Q: What does PBEsol0 give for Al2GeSiO7 (Cm, monoclinic)?
A: The calculated band-gap energy is 5.99 eV.

Q: What does DFT (PBEsol) give for TaSi5C6 (P3m1, trigonal) (biaxial ε∥ = -1.6%, (11-20) plane)?
A: The cell volume per atom is 10.7 Å³ per atom.